[HSE12] Ta4CN3 (P2/m, no. 10): calculated bandgap energy = 0.00 eV